When the point defect Li_Cu in B2CuRh5Sc2 (P4/mbm) (sublattice concentration 1/4) is calculated with vdW-DF2 (remark: doubtful: it includes the strain energy of another functional's geometry), the substitution energy is -0.7 eV.

When trigonal V<sub>4</sub>CP<sub>2</sub>N (P-3m1) is calculated with r2SCAN+rVV10, the density of states within about 0.4 eV of the Fermi level is 0.593 states/eV per atom.